Computed values

The reaction GeH2(g) + H* → GeH3* (insertion in a surface bond) at a surface Si atom on H-covered Si(110) (1.25 nm² cell) was studied in ωB97M-V//r2SCAN+rVV10 with a CCSD(T) cluster correction (remark: not checked against measurements), where its activation barrier relative to the adsorbed state equals 0.23 eV, its ETS relative to separated reactants equals -0.46 eV and its reverse activation energy equals 1.57 eV.
Within HSE06-D3(BJ)//r2SCAN+rVV10, the reaction O-H* + Mo(C6H6)2 → O-Mo(C6H6)(C6H6·H)* at a full inhibitor layer of (dimethylamino)trimethylsilane (bound by SiMe3(NMe2) + H* → SiC3H9* + C2H7N; 2.8 per nm²) on amorphous SiO2 with 4.1 OH per 100 Å² of surface (cell footprint 1.45 nm²) (remark: not checked against measurements; a spectator ligand has slipped on or left its metal; one patch of a glass that a learned potential made; the slab has a lower form) is found to have an activation energy from the adsorbed state of 3.66 eV.